Compound & Space group & System & Theory & Remark & Result \\
\hline
CSi & P6₃mc & Al interstitial at the Si-core 30° basal Shockley partial dislocation, 4H polytype, Burgers vector 1/3⟨1-100⟩, line along ⟨11-20⟩, glide plane (0001), core structure: glide set, with its core atoms paired along the line, one defect per 12.3 Å of line & HSE06 on r2SCAN geometries & the same calculation in r2SCAN missed its lab check in Si & defect–dislocation interaction energy at defect charge q = +3, with attraction counted as positive 1.36 eV; defect–dislocation interaction energy at defect charge q = +1, with attraction counted as positive 2.15 eV \\
Si & Fd-3m & interstitial Ag at the Frank partial of interstitial type, Burgers vector 1/3⟨111⟩, line along ⟨110⟩, fault plane (111), core structure: 5/7 ring, with every atom fourfold, one defect per 15.4 Å of line & dielectric-dependent r2SCAN hybrid on r2SCAN geometries & the same calculation in r2SCAN missed its lab check & defect–dislocation interaction energy at defect charge q = +1, with attraction counted as positive 1.01 eV \\
InP & F4̄3m & nickel interstitial at the In-core 90-degree Shockley partial, Burgers vector 1/6⟨112⟩, line along ⟨110⟩, glide plane (111), core structure: glide set, with the double-period reconstruction, one defect per 16.7 Å of line & HSE06 on r2SCAN geometries & the same calculation in r2SCAN missed its lab check in Si; the clean core has a lower form, which was corrected for; includes the potential of a charged line, which depends on the cell & defect–dislocation interaction energy at defect charge q = +1, with attraction counted as positive 0.99 eV \\